Compound  Symmetry  Method  Result
tetragonal ScLuAl2O6  #121  r²SCAN  lattice parameter a 5.132 Å; c-axis lattice parameter 7.279 Å; mass density 6.409 g cm⁻³; mean NN distance 1.930 Å
Ga3AlO6  R3  GGA-PBE  volume 9.8 Å³/atom